Calculated properties

CoIr<sub>5</sub>Mg<sub>2</sub>B<sub>2</sub> (P4/mbm, No. 127), neutral vacancy on the Ir sublattice (VIr) (4-fold site), 40-atom cell, μ<sub>i</sub> = μ<sub>i</sub>(pure element)
functional: DFT-r2SCAN
formation energy: 2.1 eV

Y2Pd2In (P4/mbm), (100) surface, 11.5 Å film
functional: optB86b-vdW
E<sub>vac</sub> − E<sub>F</sub>: 3.5 eV